Computed values

r²SCAN molecular dynamics predicts that one impact of a neutral 15 eV Ar atom on free monolayer of h-BN (incident along the normal, aimed at a point 0.1 Å from the highest B atom, on a line that passes 0.10 Å from B at the top and 1.38 Å from N at the top, slab at 0 K) (remark: one trajectory, not a mean) has a max. Ar depth relative to the highest host atom (positive below, negative above) of -1.13 Å, a closest approach d_min of the incident particle to any B atom of 1.54 Å, a closest approach d_min of the incident particle to any N atom of 2.10 Å, a maximum recoil energy of any B target atom of 1.99 eV and a maximum recoil energy of any N target atom of 1.99 eV.